DFT results

[DD-RSH-CAM] InAl7N8 (space group Cm), Au on Al's site, an ordered alloy, on the 4b site with 4 N neighbours at a mean 1.90 Å: lowest stable charge = -2 e
[HSE06 on r2SCAN geometries] amorphous In-Ga-Zn oxide (In:Ga:Zn = 2:1:1), O vacancy (charge +1; the missing O was bonded to 2 In and 1 Ga; nearest metals In at 1.9 Å, Ga at 2.2 Å, In at 2.2 Å, Zn at 3.8 Å and In at 3.9 Å) (remark: not checked against measurements; a learned potential made the glass; this form is never the stable one in HSE06): standard deviation of the whole ESR pattern from In, Ga and H hyperfine splittings = 385.5 mT, standard deviation of the whole ESR pattern from In, Ga and H hyperfine splittings (without the nucleus that adds most) = 12.0 mT, participation ratio of the spin (as a share of a cell of about 170 atoms) = 0.033
[optB88-vdW//r2SCAN+rVV10] amorphous Si2N2O with surface coverages of 1.7 nm⁻² for NH2, 3.4 nm⁻² for OH and 3.4 nm⁻² for NH, reaction O-H* + MoF6 → O-MoF5* + HF, 1.18 nm² cell (remark: not checked against measurements; its edge-sharing tetrahedra may be unusually reactive; one patch of a glass that a learned potential made; the slab has a lower form): reaction energy (from the separated reactants to the adsorbed products) = -1.23 eV, reaction energy (from the separated reactants to the separated products) = -0.65 eV, desorption energy of the gaseous product = 0.58 eV
[rev-vdW-DF2] CuAl2 (space group I4/mcm), (100) surface, outer planes as cut: Cu2/Al2/Al2/Cu2 at depths of 0.0/1.0/2.1/3.0 Å, axes: 6.0 × 6.0 × 4.9 Å (remark: not checked against measurements): work function = 4.51 eV